First-principles data

We ran PBEsol on the point defect Fe$_\text{Ga}$ in alpha-GaN (uncharged, 5 unpaired e⁻) and found that its distance from Fe to N (the 4 nearest N) is 1.96 Å and its stretching force constant between Fe and N (the 4 nearest N) is 7.7 eV/Å².